Simulation summary

compound & system & method & remark & optical effective mass of the electrons [m_e] & unscreened plasma energy [eV] \\
\hline
MgZnO2 (Pmc2₁) with 12.5% In substitution for Mg (2.6×10²¹ cm⁻³) & ordered-alloy model without spin-orbit coupling, periodic arrangement of neutral dopant atoms, undoped bulk r2SCAN cell dimensions & TASK on r2SCAN geometries & the same calculation in HSE06 missed its lab check; the mass is rough, as the band is strongly mixed & 0.696 & 2.29 \\
HfS2, P-3m1 phase, with 5.56% of S replaced by Br (1.7 × 10^21 cm^-3) & bulk layered material, ordered neutral dopants, lattice constants fixed at pristine r2SCAN+rVV10 values, SOC neglected & TASK on r2SCAN+rVV10 geometries & the same calculation in HSE06 missed its lab check & 0.771 & 1.72 \\